amorphous oxide with a metal composition of In:Ga:Zn = 5:1:3, O atom (bonded to 3 In; 3.26 Å from the defect) at an O vacancy holding one H (charge +1; as H on metal; the missing O was bonded to 2 In, 1 Ga and 1 Zn; nearest metals In at 2.0 Å, In at 2.2 Å, Zn at 2.5 Å, Ga at 2.8 Å and Zn at 3.6 Å)
functional: r²SCAN
remark: such values missed their lab check; a learned potential made the glass; the structure isn't a minimum in HSE06
quadrupole coupling C_Q of ¹⁷O: 5.83 MHz
field-gradient asymmetry η: 0.64

gaseous LaCl3(C2H4), name: trichloro(ethylene)lanthanum
functional: ωB97M-V//ωB97X-D3(BJ)
C 2p share of the extra electron's orbital in the relaxed anion: 68 %
La 5d share of the extra electron's orbital in the relaxed anion: 17 %
share of the extra electron's orbital in the relaxed anion that lies outside the free atoms' occupied shells: 7 %
root-mean-square radius of the extra electron's orbital in the relaxed anion: 1.9 Å